[r2SCAN+rVV10] trigonal MgCl₂(0001)/trigonal Er₂O₂Se(0001) stack, coincidence cell 3: work of separation = 0.228 J m-2, minimum distance across the interface d_min = 3.13 angstrom, interface dipole barrier = -0.245 eV
[r2SCAN+rVV10] cubic TiIr₃(110)/cubic AlP(110) stack (remark: this method failed a lab check: work of separation): work of separation = 3.85 J m-2
[r2SCAN+rVV10] trigonal Sc₂C(0001)/tetragonal WSi₂(110) stack, coincidence cell 2: work of separation = 3.47 J m-2, minimum distance across the interface d_min = 2.66 angstrom, work function of the film minus that of the substrate = -0.272 eV
[r2SCAN+rVV10] F-43m ZnS(110) on Ia-3 Gd2O3(110): work of separation = 1.46 J m-2, minimum distance across the interface d_min = 1.93 angstrom, interface dipole barrier = 2.66 eV
[r2SCAN+rVV10] rhombohedral Al₂O₃(0001)/orthorhombic KO(111) stack: work of separation = 1.97 J m-2, minimum distance across the interface d_min = 1.87 angstrom, interface dipole barrier = 4.09 eV
[r2SCAN+rVV10] trigonal MgO₂H₂(0001)/hexagonal CdSe(101̄0) stack: work of separation = 0.216 J m-2, minimum distance across the interface d_min = 2.51 angstrom, interface dipole barrier = -0.499 eV
[r2SCAN+rVV10] trigonal La₂O₂S(011̄1)/tetragonal LaCuOSe(101) stack: work of separation = 0.594 J m-2, minimum distance across the interface d_min = 2.31 angstrom, interface dipole barrier = -0.675 eV
[r2SCAN+rVV10] hexagonal ZnS(101̄0) [4H polytype]/rock-salt LiF(100) stack: work of separation = 0.325 J m-2, minimum distance across the interface d_min = 2.10 angstrom, interface dipole barrier = 1.26 eV
[r2SCAN+rVV10] cubic BaO(100)/cubic KBr(110) stack: work of separation = 0.309 J m-2, minimum distance across the interface d_min = 2.84 angstrom, interface dipole barrier = -0.562 eV
[r2SCAN+rVV10] cubic ScN(100)/rhombohedral NaScO₂(101̄4) stack: work of separation = 2.41 J m-2, minimum distance across the interface d_min = 2.17 angstrom, interface dipole barrier = 1.05 eV
[r2SCAN+rVV10] trigonal La₂O₃(0001)/tetragonal SnF₄(001) stack: work of separation = 0.299 J m-2, minimum distance across the interface d_min = 2.66 angstrom, interface dipole barrier = -1.63 eV
[r2SCAN+rVV10] hexagonal Zr(0001)/cubic ZnS(110) stack (remark: this method failed a lab check: work of separation): work of separation = 2.33 J m-2
[r2SCAN+rVV10] cubic ZnSe(110)/cubic InP(110) stack: work of separation = 1.36 J m-2, minimum distance across the interface d_min = 2.33 angstrom, interface dipole barrier = 0.108 eV
[r2SCAN+rVV10] trigonal La₂O₃(011̄1)/trigonal Ac₂O₃(011̄1) stack: work of separation = 1.87 J m-2, minimum distance across the interface d_min = 2.37 angstrom, interface dipole barrier = 0.0541 eV
[r2SCAN+rVV10] cubic PbSe(100)/cubic FeSi(100) stack: work of separation = 1.61 J m-2, minimum distance across the interface d_min = 2.38 angstrom, interface dipole barrier = -0.296 eV
[r2SCAN+rVV10] tetragonal TaO₂(100)/zinc-blende BeTe(110) stack (remark: this method failed a lab check: work of separation): work of separation = 0.546 J m-2